Computed values

CsAlTa8SiTe8 (P4); r2SCAN+rVV10; volume: 27 Å³/atom
hexagonal ordered WSe0.5S1.5 (#187); r2SCAN+rVV10; density: 8.02 g/cm³; energy above competing phases: 10 meV/atom; cohesive energy: 5.60 eV/atom